| formula | symmetry | system | functional | result |
|---|---|---|---|---|
| VCr3Ru4 | Im-3m | - | DFT-LDA | DOS within ~0.4 eV of E_F 1.488 states/eV per atom; spin polarization near the Fermi level 39.03 %; highest spin moment of any atom 1.626 μ_B |
| Zr2NiGe2 | C2/m | Fe at the Ni position (Fe_Ni), 1 in 6 | DFT-LDA | DOS within ~0.4 eV of E_F 0.570 states/eV per atom |
| Mg5LaAg4 | P4/mmm | neutral Ag vacancy (V_Ag) (site 2 of 2), 40-atom cell | DFT-LDA | DOS within ~0.4 eV of E_F 0.447 states/eV per atom |
| SrCuGaSi2 | I-4m2 | neutral interstitial C atom (C_i), 25-atom cell | r²SCAN-L | DOS within ~0.4 eV of E_F 0.286 states/eV per atom |
| NbVMo6 | Amm2 | Zr substituting for Nb, 1 in 4 | DFT (PBEsol) | DOS within ~0.4 eV of E_F 0.549 states/eV per atom |
| Zr4InC2Se | P-6m2 | - | r²SCAN+SOC | DOS within ~0.4 eV of E_F 0.235 states/eV per atom |
| YFe2Ge2 | I4/mmm | Ru at the Fe position (Ru_Fe), 1 in 10 | vdW-DF2 | DOS within ~0.4 eV of E_F 0.961 states/eV per atom; spin polarization near the Fermi level -24.38 %; total spin magnetic moment of the cell 3.308 μ_B; highest spin moment of any atom 0.551 μ_B |
| Sr5Pd2Sn | Fmmm | - | HSE06 hybrid DFT | DOS within ~0.4 eV of E_F 0.490 states/eV per atom |